MnSr2O3Cl (space group P4/nmm), (100)-oriented surface, 3.9-Å-thick slab by DFT-LDA => magnetic moment per atom 0.57 μB per atom
WAs (space group I4_1md) by r2SCAN meta-GGA => E_f 0.15 eV atom⁻¹
Ca2MgAsBi (space group Cmc2_1) by PET-OMAD-S+D3(BJ) (machine-learned potential) => atomic volume 26.3 Å³/atom
KAgInCl6 (space group C2), (100) surface, 6.9 Å film by HSE06 hybrid DFT (remark: doubtful: it includes the strain energy of another functional's geometry) => surface formation energy 0.10 J/m2
3R-copper(I) aluminate, Ni_Al defect, 1 out of 7 by HSE06 hybrid DFT => calculated widest DOS gap near the Fermi level EF 2.716 eV, calculated energy gap between occupied and unoccupied states 0.000 eV, net μ_spin per cell 1 μ_B, largest local magnetic moment (spin contribution) 1.649 μ_B
BiGaNi2TiHf (space group Fdd2) by r2SCAN meta-GGA => E_f -0.50 eV atom⁻¹
Al3PdSr, film, in (100) orientation,, thickness ≈ 13 Å, Ga substituted for the outermost Al by DFT (PBEsol) => calculated bandgap 0.00 eV
GaPtZr4 (space group I422), (100)-oriented surface, 6.7-Å-thick slab by r2SCAN meta-GGA => WF 3.27 eV
VMo6 (space group R-3m), (0001) surface, 18.8 Å film by r2SCAN meta-GGA => WF 4.00 eV
ZrCaN2 (space group Imma) by r2SCAN meta-GGA => E_f -1.63 eV atom⁻¹
AlZn2PdY4 (space group R-3m), (10-10)-oriented surface, 4.3-Å-thick slab by r2SCAN meta-GGA => WF 3.15 eV
PtSnVS6 (space group Cm), neutral vanadium interstitial, 27-atom supercell by r²SCAN+D3(BJ) => density of states within about 0.4 eV of the Fermi energy 0.203 states/eV per atom, spin polarization ratio near the Fermi energy 88.08 %, net μ_spin per cell 8 μ_B, largest local magnetic moment (spin contribution) 1.879 μ_B
PtBa2As2 (space group C2/m), P_As defect (3-fold site), 1 out of 12 by r2SCAN meta-GGA => a-axis length 12.15 Å, unit-cell edge length b 4.290 Å, unit-cell parameter c 11.65 Å, average distance from the impurity site to the 3 nearest atoms 2.380 Å, ΔV_atom/V_atom -0.764 %
W6V2CN7 (space group P3m1) by r²SCAN+SOC => density of states within about 0.4 eV of the Fermi energy 0.434 states/eV per atom
ordered Al0.8Ga0.2P0.6As0.4 (space group Cm) by SevenNet-l3i5 (machine-learned potential) => atomic volume 21.8 Å³/atom
Sr2HfSnO6 (space group P21/c), neutral Sr vacancy, 40-atom cell by DFT-LDA (remark: doubtful: the moment doesn't fit the electron count, so bands are partly filled on this k-mesh) => calculated widest DOS gap near the Fermi level EF 3.942 eV, calculated energy gap between occupied and unoccupied states 0.000 eV
strontium nitride fluoride (Sr2NF) (space group Fd-3m), (001)-oriented surface, 13.2-Å-thick slab by vdW-DF2 => VBM depth below vacuum 3.04 eV
NiRu2Y3 (space group P4/mmm) by r2SCAN meta-GGA => atomic volume 19.4 Å³/atom
Ga5Co4Fe (space group P4/mmm), (110)-oriented surface, 8.0-Å-thick slab by PET-OMat-S (machine-learned potential) => surface formation energy 1.29 J/m2
Bi2S2Te (space group Cm) by rev-vdW-DF2 => atomic volume 28.6 Å³/atom
Mn3V2Ta (space group P4/mmm), v_Mn× defect (next to 6 Mn, 4 Ta and 4 V), 24-atom supercell by r2SCAN meta-GGA => density of states within about 0.4 eV of the Fermi energy 0.450 states/eV per atom
Al8V4Sc (space group I4/mmm), Sc_V× defect, 26-atom supercell by r²SCAN+rVV10 (remark: doubtful: the cells may be in different spin or electronic states, so their differences needn't come from the stated change) => density of states within about 0.4 eV of the Fermi energy 0.527 states/eV per atom
Cu2TlKCl4 (space group I222), (100)-oriented surface, 11.0-Å-thick slab by HSE06 hybrid DFT => VBM depth below vacuum 6.86 eV
ordered Hg0.375Zn0.625Te (space group Cm), V_Zn× defect (site 1 of 4), 32-site supercell, all Δμ = 0 relative to the elemental phases by PET-OMat-S+D3(BJ) (machine-learned potential) => ΔEf 1.64 eV
PbCd2GeP4 (space group I-4) by HSE06 hybrid DFT => atomic volume 24.6 Å³/atom
MnSn4Te5 (space group I4), (110) surface, 6.9 Å film by PBEsol+SOC (remark: not the ground state) => largest local magnetic moment (spin contribution) 4.202 μ_B, maximum absolute local orbital moment 0.020 μ_B
Ge7C (space group Pm), Ga_Ge defect (site 3 of 7), 1 out of 28 by SevenNet-l3i5 (machine-learned potential) => substitutional energy -0.15 eV
YbP (space group Fm-3m), neutral P interstitial, 32-atom cell by HSE12s => density of states within about 0.4 eV of the Fermi energy 0.812 states/eV per atom
Ga6IrBa (space group P4/mmm), La_Ba defect, 1 out of 4 by r²SCAN+SOC => substitutional energy -0.80 eV
Mn2FeS4 (space group Cm), V_Fe× defect, 28-atom supercell by DFT (PBEsol) (remark: doubtful) => average outward breathing displacement of the defect's nearest neighbours 0.118 Å, maximum host-atom displacement 0.219 Å
zinc polonide (ZnPo) (space group F-43m), Zn_i× defect, 32-atom supercell by SCAN0 => net μ_spin per cell 0.000 μ_B, largest local magnetic moment (spin contribution) 0.000 μ_B
TlGaF6 (space group R-3), Ge substituting for Tl, 1 in 4 by DFT-LDA (remark: doubtful) => net μ_spin per cell 0.003 μ_B, largest local magnetic moment (spin contribution) 0.000 μ_B